First-principles data

Within r2SCAN+rVV10, atomic O adsorbed on α-cristobalite SiO2(101) with 4.9 F per nm² (coverage 0.61 per nm²) (remark: a bond of the surface opens) is found to have a shortest adsorbate–surface O–Si distance of 1.65 Å and a min d(O–O) (adsorbate–substrate) of 1.49 Å.
MeOH adsorbed on bare NiSi(010), in the setting Pnma, whose b is the shortest axis (coverage 0.89 per nm², intact) was studied in r2SCAN+rVV10 (remark: the thin slab distorts; the surface is metastable, as it has a lower form), where its shortest adsorbate–surface O–Si distance equals 1.86 Å, its largest change in oxygen-hydrogen bond length on adsorption equals 0.048 Å, its largest change in carbon-oxygen bond length on adsorption equals 0.040 Å and its largest change in carbon-hydrogen bond length on adsorption equals -0.008 Å.
Within rev-vdW-DF2, EtOH adsorbed on bare CoSi2(111), ending in a Si-Co-Si trilayer (coverage 0.91 per nm², intact) is found to have a shortest adsorbate–surface O–Si distance of 1.94 Å.